Computed values

IrF₂Cl + F channel of gas-phase IrF₃Cl dissociation; r²SCAN-D4//ωB97X-D3(BJ) (remark: not checked against measurements); ΔE_diss(0 K): 3.95 eV
amorphous InGaZnO4 (cooled at 270 K/ps), Ga atom (neighbours O at 1.83, 1.84 and 1.89 Å; H at 1.65 Å; nearest metal Ga at 3.06 Å; 1.65 Å from the defect) at an O vacancy holding two H (charge 0; as two H on metals; the missing O was bonded to 1 In, 1 Ga and 2 Zn; nearest metals Ga at 1.9 Å, Zn at 2.1 Å, Zn at 3.1 Å, In at 3.3 Å and In at 3.4 Å); LAK ΔSCF on r²SCAN geometries (remark: not checked against measurements; a learned potential made the glass; includes a lasting rearrangement of the glass); Ga 2p core-level binding energy shift relative to the Ga average in the defect-free film: -0.03 eV